Simulation summary

crystal	symmetry	system	theory	result
YHOSe	P21/m	-4.5% biaxial strain in the (001) plane, other dimensions held	WC	energy difference ΔE with respect to the unstrained lattice 40.61 meV/atom; average in-plane stress (tensile positive) -9.626 GPa
monoclinic HgTl2PbBr4	C2/m	(010) biaxial strain, ε = -0.75%	PET-OMat-S (machine-learned potential)	energy difference ΔE with respect to the unstrained lattice 0.243 meV/atom; average in-plane stress (tensile positive) -0.146 GPa
rhombohedral MgTiN2	R-3m	(0001) biaxial strain, ε = +1%	r²SCAN	energy difference ΔE with respect to the unstrained lattice 3.263 meV/atom; average in-plane stress (tensile positive) 5.608 GPa
cubic zinc peroxide	-	under biaxial strain of -4.5% in the (001) plane, other dimensions fixed	SevenNet-l3i5 (machine-learned potential)	energy difference ΔE with respect to the unstrained lattice 47.42 meV/atom; average in-plane stress (tensile positive) -18.77 GPa
orthorhombic Mg2GaPN4	Pmn2_1	(001) biaxial strain, ε = +1.6%	r²SCAN	energy difference ΔE with respect to the unstrained lattice 6.159 meV/atom; average in-plane stress (tensile positive) 5.458 GPa
tetragonal ordered Sn0.5Si0.5O2	I-4	uniaxially strained by -2.4% along [100]	LDA	energy difference ΔE with respect to the unstrained lattice 0.670 meV/atom; σ_uniaxial (tensile > 0) -0.537 GPa
rhombohedral zirconium(IV) sulfide (ZrS2)	R-3m	(0001) biaxial strain, ε = +1%	MACE-MPA-0+D3(BJ) (machine-learned potential)	energy difference ΔE with respect to the unstrained lattice 2.317 meV/atom; average in-plane stress (tensile positive) 1.612 GPa
tetragonal magnesium boron nitride (Mg3BN3)	P4/mmm	(001) biaxial strain, ε = -2%	LDA	energy difference ΔE with respect to the unstrained lattice 8.430 meV/atom; average in-plane stress (tensile positive) -6.735 GPa